Computed values

- C15 HfZn2: LAK Hf spin moment 0.65 Bohr magnetons
- B2 HfCo [Pm-3m]: DFT (PBEsol) Hf spin moment 0.02 Bohr magnetons, Co spin moment 0.31 Bohr magnetons
- C14 HfMn2 [P63/mmc]: rev-vdW-DF2 Hf spin moment 0.08 Bohr magnetons, Mn spin moment 0.93 Bohr magnetons